A full inhibitor layer of p-toluidine (bound by toluidine → C7H8N* + ½ H2) on Ru(0001) (clean surface) (A = 1.57 nm², θ = 1.9 molecules nm⁻²) was studied in RPBE//r2SCAN+rVV10 (remark: r2SCAN+rVV10 missed its lab check on layers' densities and losses), where its mean reaction energy per molecule equals -0.11 eV and its reaction energy of putting back the most weakly held molecule equals 0.13 eV.

Within rev-vdW-DF2//r2SCAN+rVV10, a full inhibitor layer of 1-hexyne (bound by BuCCH → C6H9* + ½ H2) on clean TiN(100) (A = 1.78 nm², θ = 5.6 molecules nm⁻²) (remark: r2SCAN+rVV10 missed its lab check on layers' densities and losses; its electronic state is in doubt; the full layer is unfavourable at 200 °C and 100 Pa) is found to have a mean reaction energy per molecule of -0.51 eV and a reaction energy of putting back the most weakly held molecule of -0.41 eV.

Within ωB97M-V//r2SCAN+rVV10, a full inhibitor layer of trichloro(propyl)silane (bound by Si(nPr)Cl3 + H* → SiC3H7Cl2* + HCl) on amorphous Si3N4 surface with 4.3 NH2 nm⁻² and 4.3 NH nm⁻² (A = 1.16 nm², θ = 2.6 molecules nm⁻²) (remark: r2SCAN+rVV10 missed its lab check on layers' densities and losses; one patch of a glass that a learned potential made; sensitive to the site; the slab has a lower form) is found to have a mean reaction energy per molecule of -0.42 eV and a reaction energy of putting back the most weakly held molecule of -0.30 eV.

Within r2SCAN+rVV10, a full inhibitor layer of CF3C2H4SH (bound by CF3C2H4SH → C3H4SF3* + ½ H2) on Mo(110) (clean surface) (A = 1.54 nm², θ = 5.9 molecules nm⁻²) (remark: this method missed its lab check on layers' densities and losses; its electronic state is in doubt) is found to have a mean reaction energy per molecule of -2.59 eV and a reaction energy of putting back the most weakly held molecule of -2.22 eV.

A full inhibitor layer of iodoethane (bound by EtI → C2H5* + I*) on Cu(111) (clean surface) (A = 1.48 nm², θ = 2.7 molecules nm⁻²) was studied in optB88-vdW//r2SCAN+rVV10 (remark: r2SCAN+rVV10 missed its lab check on layers' densities and losses), where its mean reaction energy per molecule equals -1.38 eV and its reaction energy of putting back the most weakly held molecule equals -1.48 eV.

A full inhibitor layer of butanoic acid (bound by nPrCOOH + OH* → C4H7O2* + H2O) on amorphous SiO2 surface bearing 4.1 OH groups per nm² (A = 1.45 nm², θ = 3.4 molecules nm⁻²) was studied in rev-vdW-DF2//r2SCAN+rVV10 (remark: r2SCAN+rVV10 missed its lab check on layers' densities and losses; one patch of a glass that a learned potential made; the slab has a lower form), where its mean reaction energy per molecule equals 0.01 eV and its reaction energy of putting back the most weakly held molecule equals 0.01 eV.

A full inhibitor layer of octylphosphonic acid (bound by OctPO3H2 → PC8H18O3* + ½ H2) on W(110) (clean surface) (A = 1.48 nm², θ = 5.4 molecules nm⁻²) was studied in RPBE//r2SCAN+rVV10 (remark: r2SCAN+rVV10 missed its lab check on layers' densities and losses; its electronic state is in doubt), where its mean reaction energy per molecule equals -0.36 eV and its reaction energy of putting back the most weakly held molecule equals 1.19 eV.

A full inhibitor layer of isopropanol (bound by iPrOH + OH* → C3H7O* + H2O) on amorphous HfO2 surface bearing 6.7 OH groups per nm² (A = 1.19 nm², θ = 5.0 molecules nm⁻²) was studied in HSE06-D3(BJ)//r2SCAN+rVV10 (remark: r2SCAN+rVV10 missed its lab check on layers' densities and losses; one patch of a glass that a learned potential made; the full layer is unfavourable at 200 °C and 100 Pa), where its mean reaction energy per molecule equals -0.09 eV and its reaction energy of putting back the most weakly held molecule equals 0.27 eV.

Within ωB97M-V//r2SCAN+rVV10, a full inhibitor layer of FC6H4NH2 (bound by FC6H4NH2 + OH* → C6H5NF* + H2O) on amorphous Al2O3 with 7.2 OH per nm² (1.11 nm² cell, 3.6 molecules per nm²) (remark: r2SCAN+rVV10 missed its lab check on layers' densities and losses; one patch of a glass that a learned potential made; the full layer is unfavourable at 200 °C and 100 Pa; the slab has a lower form) is found to have a mean reaction energy per molecule of 0.03 eV and a reaction energy of putting back the most weakly held molecule of 0.15 eV.